Simulation summary

* K₂TeCl₄ (#139): r2SCAN+rVV10 magnetic moment 0.00 Bohr magnetons per atom
* PrRh2Sn4 (Pnma): r2SCAN (remark: 4f moments left out) magnetic moment 0.00 Bohr magnetons per atom
* ZrB (R-3m): PBEsol magnetic moment 0.00 Bohr magnetons per atom
* SrAuCd (Pnma): r2SCAN magnetic moment 0.00 Bohr magnetons per atom